r²SCAN on r²SCAN+rVV10 geometries predicts that an Al atom (in AlCl2; bonded to 2 Cl, and to 2 O of the surface) of reacted AlCl3 (split into AlCl2 (on Hf and O) and Cl (on Hf)) on pristine (001) facet of m-HfO2 (coverage = 0.95/nm2) (remark: the surface is metastable, as it has a lower form; other products may be lower) has a Bader charge of Al (ground state) of 2.44 e, a Bader charge of Al (with the core hole, counting its charge) of 2.78 e and an adsorbate's gain of Bader electrons with the core hole (which overstates the charge transfer) of 0.31.
r²SCAN gives an O atom (bonded to 1 In and 3 Zn; 2.70 Å from the defect) at an O vacancy with one H 3.9 Å away (charge -1; as H on metal; the missing O was bonded to 1 In and 3 Zn; the metals nearest to the vacant site are In at 1.7 Å, Zn at 1.8 Å, In at 2.4 Å, In at 2.5 Å and Zn at 3.2 Å) in amorphous oxide of In and Zn in the atomic ratio 1:2 (remark: not checked against measurements; a learned potential made the glass; it may ionize in a larger cell; metals trap two of the electrons, and in HSE06 such forms are almost never as stable as charge +1; includes a lasting rearrangement of the glass; without the cell's charged background, about 0.2 eV higher per unit of positive charge; with the core hole its sign may differ) an initial-state O 1s binding-energy shift (relative to its element's mean in the defect-free film) of -0.03 eV and an initial-state O 1s binding-energy shift (relative to the same atom without the defect) of -0.29 eV.
PBEsol ΔSCF on r²SCAN+rVV10 geometries predicts that a Zr atom (bonded to 4 N, and to F of the surface) of intact adsorbed Zr(NMe2)4 on (2×1)-reconstructed Si(100) surface with each dimer atom capped by one F (coverage = 0.85/nm2) (remark: its lab check passed, but had no case like this; its calibration, in a metal, may not carry over; at best metastable, as a reacted form is lower; less sure for a transition metal in a compound) has a core-level Zr 3d5/2 binding energy (from the vacuum level of the adsorbate-free surface, calibrated to one measured line) of 186.11 eV.
G0W0@ωB97X-D3(BJ)//ωB97X-D3(BJ) gives gaseous Al(OH)3 (name: trihydroxoaluminium) (remark: not checked against measurements) a binding energy of occupied level 2 (counted from the highest, with levels of like energy grouped) of 13.0 eV, a binding energy of occupied level 3 (counted from the highest, with levels of like energy grouped) of 13.0 eV, a binding energy of occupied level 4 (counted from the highest, with levels of like energy grouped) of 17.2 eV, a binding energy of occupied level 5 (counted from the highest, with levels of like energy grouped) of 18.1 eV and a binding energy of occupied level 6 (counted from the highest, with levels of like energy grouped) of 30.9 eV.